{"formula": "hydrogen-passivated Si(100)-2×1 surface with one hydrogen atom on each dimer atom", "case": "etch step (*Si)2(*SiH)SiF + HF(g) → (*Si)2SiF2 + *SiH2 (HF breaking the Si-Si dimer bond; doped with As; As in place of a subsurface Si, two bonds from the site), computational cell spanning 1.18 nm² in the surface plane", "xc": "r²SCAN+rVV10", "remark": "a state is metallic, and so sensitive to the k-mesh", "Si-F distance at the transition state (a bond that the reaction forms) [Å]": 2.00, "Si-H distance at the transition state (a bond that the reaction forms) [Å]": 2.01, "scissile F–H bond length in the transition structure [angstrom]": 1.03, "scissile Si–Si bond length in the transition-state geometry [angstrom]": 2.90, "lower bound on the imaginary frequency of the transition state [cm^-1]": 385}
{"formula": "α-cristobalite SiO₂(101) at a single-silanol coverage of 4.9 groups/nm²", "case": "etch step (*O)3Si(CH3) + HF(g) → (*O)2SiF(CH3) + *OH (HF breaking the Si-O back bond), computational cell spanning 1.63 nm² in the surface plane", "xc": "r²SCAN+rVV10", "Si-F distance at the transition state (a bond that the reaction forms) [Å]": 1.90, "O-H distance at the transition state (a bond that the reaction forms) [Å]": 1.06, "scissile F–H bond length in the transition structure [angstrom]": 1.35, "scissile Si–O bond length in the transition structure [angstrom]": 1.81, "lower bound on the imaginary frequency of the transition state [cm^-1]": 335}